Compound & Functional & Result \\
\hline
CaZrO3(001) grown on Ge(110), fit 2 & r2SCAN+rVV10 with HSE06 band edges & valence band lineup (CaZrO3 measured from Ge) -4.08 eV; conduction band lineup (CaZrO3 measured from Ge) 0.883 eV \\
Lu2SiO5(11-1) grown on Sr2Ge(010) & r2SCAN+rVV10 with HSE06 band edges & valence band lineup (Lu2SiO5 measured from Sr2Ge) -5.15 eV; conduction band lineup (Lu2SiO5 measured from Sr2Ge) 0.586 eV \\
Pnnm FeP2(010) on I-42d CuInSe2(101) & r2SCAN+rVV10 with HSE06 band edges & valence band lineup (FeP2 measured from CuInSe2) -0.526 eV; conduction band lineup (FeP2 measured from CuInSe2) 0.346 eV \\
BaGeF6(01-12) grown on LaSb5O12(10-14) & r2SCAN+rVV10 with HSE06 band edges & valence band lineup (BaGeF6 measured from LaSb5O12) -3.58 eV; conduction band lineup (BaGeF6 measured from LaSb5O12) 0.266 eV \\